First-principles data

crystal	symmetry	case	theory	remark	result
trigonal Hf2TiTe6	No. 164	I atom occupying a Te lattice site (site 1 of 3), 1/24 substitution	HISS	-	electronic DOS in a window of about ±0.4 eV centered on the Fermi energy 0.233 states/eV per atom
Fe9Ge	C2/m	(010) surface, 6.0 Å film	MACE-MPA-0 (machine-learned potential)	-	surface energy 2.28 J m-2
tetragonal Ti2ZnSn	No. 123	neutral Sn vacancy defect, 32-atom cell, chemical potentials of the pure elements	PET-MAD-S 1.6 (machine-learned potential)	-	energy of formation 3.00 eV
(110)-oriented tetragonal Fe4IrAl5 surface	No. 123	8.2 Å thick film	GAM	-	magnetic moment 0.87 μB per atom
tetragonal Si5CGe4	No. 82	-	r²SCAN	-	calculated E_gap 0.83 eV
(010)-oriented monoclinic NiCu4Al2 surface	No. 8	5.4 Å thick film	HSE06	doubtful: it includes the strain energy of another functional's geometry	surface energy 1.58 J m-2
orthorhombic YSc2RhAl3Si2	No. 38	neutral Sc vacancy defect, 36-atom cell, chemical potentials of the pure elements	PBEsol	-	energy of formation 3.40 eV
hexagonal LaAuSb	No. 194	Sn atom occupying a Sb lattice site, 1/12 substitution	BLYP	-	calculated energy of the lowest unoccupied state relative to the highest occupied state 0.000 eV
orthorhombic Sn3PbSe2Te2	No. 44	-	PBEsol	-	ΔE_f -0.36 eV atom⁻¹
CsGaSe2	C2/c	neutral Cs vacancy, 32-atom cell, from the pure elements	PET-OMat-S (machine-learned potential)	-	energy of formation 2.68 eV
rhombohedral Ga3Al3B2P8	No. 160	Si atom occupying a Ga lattice site (site 2 of 3), x_Si = 16.7%	r²SCAN	-	calculated energy of the lowest unoccupied state relative to the highest occupied state 0.000 eV
CaNiRuGe2	I-4m2	-	MACE-MPA-0 (machine-learned potential)	-	lowest optical-branch frequency at the BZ center (negative for an imaginary mode) 107.2 cm^-1
(100)-oriented orthorhombic ordered Cd0.2Zn0.8S surface	No. 44	7.7 Å thick film	Stillinger-Weber (force field)	-	surface energy 1.12 J m-2
monoclinic ordered Cd0.75Zn0.25Te	No. 8	-	LDA	-	directional harmonic mean hole mass ⟨1/m_h*⟩⁻¹ 0.175 m_e
hexagonal CaZnIn	No. 189	-	HSE06	doubtful: it includes the strain energy of another functional's geometry	ΔE_f -0.29 eV atom⁻¹
orthorhombic Sr2CaPt4Ga3	No. 21	Co atom occupying a Pt lattice site (site 3 of 3), 1/12 substitution	PBEsol	-	ΔE_sub 2.33 eV